compound; symmetry; case; theory; remark; electron affinity [eV]
TlNbOF4; C2; (100) surface, 9.3 Å film; GGA-PBEsol; -; 3.92
AcZnPO; P4/nmm; (100) surface, 6.1 Å film; GGA-PBEsol; -; 3.14
CaTiO3; R-3; (10-11) surface, 13.1 Å film; GGA-PBEsol; -; 1.54
(010) ScTaCo2Bi2 surface; #31; slab thickness = 8.6 Å; GGA-PBEsol; -; 4.19
(11-20) KBaSb surface; #194; slab thickness = 11.9 Å; GGA-PBEsol; -; 2.38
(11-20) RbScS2 surface; #166; slab thickness = 7.6 Å; WC; -; 2.12
(11-20) Ca4MgTe5 surface; #166; slab thickness = 4.4 Å; r²SCAN; -; 2.35
(001) CdAs2 surface; #14; slab thickness = 8.2 Å; GGA-PBEsol; doubtful: the cells may differ in a second way, such as a distortion that only some of them made, so their differences needn't come from the stated change; 4.19